formula & symmetry & system & method & remark & result \\
\hline
BaSeCl & C2/m, No. 12 & - & r2SCAN & - & reciprocal of the direction-averaged inverse hole effective mass 1.868 m_0 \\
CrMoSi2C4 & P3m1, No. 156 & - & PET-OMat-S (machine-learned potential) & - & mean atomic volume 11.2 Å3/atom \\
TaNb6WC4 & P3m1, No. 156 & P = 2 GPa & PBEsol & - & electronic density of states near the Fermi level (within about 0.4 eV) 0.446 states/eV per atom \\
CdSiN2 & I-42d, No. 122 & ε_biax = +2.4% in the (001) plane & PBEsol+D3(BJ) & - & theoretical Eg (direct) 2.307 eV \\
Cs3TaSe4 & I-42m, No. 121 & - & PBEsol & - & reciprocal of the direction-averaged inverse hole effective mass 1.889 m_0 \\
Pt4Au3Sn & I4/mmm, No. 139 & - & HSE06 & - & mean atomic volume 16.6 Å3/atom \\
Fe2Co7Pt3 & Cm & -1% biaxial strain in the (001) plane & PBEsol & - & maximum distance from Co to its first-shell neighbors 2.746 Å; lattice strain Δd/d0 of the (001) planes 0.793 % \\
ordered Mg0.25Cd0.25Zn0.25Hg0.25Se & Pmm2, No. 25 & - & SCAN+rVV10 & - & formation energy from the elements -0.74 eV atom⁻¹ \\
YNb2Al4 & I4/mmm, No. 139 & - & r2SCAN & without LO-TO splitting & highest optical phonon frequency at Γ 383 cm⁻¹ \\
Ta2W4Mo & R-3m, No. 166 & -2.4% [0001] uniaxial strain & SCAN+rVV10 & - & electronic density of states near the Fermi level (within about 0.2 eV) 0.395 states/eV per atom \\
Mg6MnO8 & Fm-3m, No. 225 & +1% [001] uniaxial strain, lateral dimensions fixed & BEEF-vdW & - & net magnetization 0.20 Bohr magnetons per atom \\
SrNiGe2 & Cmcm, No. 63 & - & PET-OMat-S (machine-learned potential) & - & mean atomic volume 20.2 Å3/atom \\
K3TeF & Pm-3m, No. 221 & - & HSE06@PBE & - & theoretical Eg (direct) 3.300 eV \\
Ta5Os & P4/mmm, No. 123 & - & r²SCAN-L & - & mean atomic volume 17.4 Å3/atom \\
Co3Al4 & I4/mmm & - & SevenNet-l3i5 (machine-learned potential) & - & stiffness matrix element C44 95.80 GPa; Poisson's ratio from the Hill-averaged bulk and shear moduli 0.383; longitudinal acoustic velocity (polycrystalline average) 6.503 km s⁻¹; aggregate shear-wave velocity VS 2.834 km s⁻¹; Debye temperature from elastic wave velocities 411.0 K \\
B20 PtAl & - & +1% [110] uniaxial strain & HSE06 & - & electronic density of states near the Fermi level (within about 0.2 eV) 0.155 states/eV per atom; strain energy 0.964 meV/atom; uniaxial tensile stress (negative in compression) 2.186 GPa \\
SnPt3S8 & C2/m, No. 12 & - & rev-vdW-DF2 & doubtful: the reference from which the result counts may be unsound & formation energy from the elements -0.51 eV atom⁻¹ \\
ScNi2B2C & I4/mmm, No. 139 & - & LDA (VWN) & - & electronic density of states near the Fermi level (within about 0.4 eV) 0.446 states/eV per atom \\
LiAg2BiSe4 & I-4, No. 82 & - & PET-MAD-S 1.6 (machine-learned potential) & - & formation energy from the elements -0.33 eV atom⁻¹ \\
PbSn2Mg2Te5 & I4mm, No. 107 & - & PBEsol & doubtful: the gap is so narrow that the bands may be inverted & reciprocal of the direction-averaged inverse hole effective mass 0.113 m_0 \\
BeCu2I4 & I-42m & - & MS0 & - & reciprocal of the direction-averaged inverse hole effective mass 0.708 m_0 \\
MnFe2Ni5 & Cmmm, No. 65 & - & vdW-DF-C09 & - & electronic density of states near the Fermi level (within about 0.2 eV) 0.943 states/eV per atom; DOS spin polarization near EF -9.82 %; largest single-site spin moment (m_max) 2.597 μ_B \\
AgAu2InSb2 & P-4m2, No. 115 & - & SevenNet-0 (machine-learned potential) & doubtful: it relaxed to a cell whose proportions differ from the given one's by over 8%; without LO-TO splitting & highest optical phonon frequency at Γ 122 cm⁻¹ \\
Ti3VC3N & R3m, No. 160 & - & r2SCAN & - & formation energy from the elements -1.18 eV atom⁻¹ \\
W4Cr3 & R-3m & - & PBEsol & - & formation energy from the elements 0.11 eV atom⁻¹ \\
Ag2PdSn & P3m1 & - & PET-OMat-S (machine-learned potential) & - & bulk modulus B0 77 GPa \\
CrSiTe3 & R-3, No. 148 & - & rev-vdW-DF2 & - & mean atomic volume 27.4 Å3/atom \\
In2Ga5As6Sb & R3m, No. 160 & - & PET-OMat-S (machine-learned potential) & - & formation energy from the elements -0.25 eV atom⁻¹ \\
C10H2Br2O2S2 & C2/c & - & vdW-DF3-opt2 & - & theoretical Eg (direct) 0.841 eV \\
Pd2AuSn & P4/mmm, No. 123 & - & PBEsol & - & mean atomic volume 16.5 Å3/atom \\
Sr2Au3Ag4 & Fmmm & -0.75% uniaxial strain along [001] & optB88-vdW & - & electronic density of states near the Fermi level (within about 0.2 eV) 0.339 states/eV per atom \\
MnAgCuAl & F-43m & - & MACE-MPA-0 (machine-learned potential) & - & formation energy from the elements -0.01 eV atom⁻¹ \\